LDA run on polar orthorhombic (Pca21) Hf₀.₅Zr₀.₅O₂, ε_biax = -1%, (011) film, one Hf₁₆Zr₁₆O₆₄ SQS, monodomain, axes: 1 long, 3 along P (P = 0 in fluorite) (remark: not checked against measurements) finished: elastic stiffness constant C11 = 444 GPa, elastic stiffness constant C22 = 423 GPa, elastic stiffness constant C33 = 396 GPa, elastic stiffness constant C23 = 145 GPa, elastic stiffness constant C13 = 145 GPa, elastic stiffness constant C12 = 186 GPa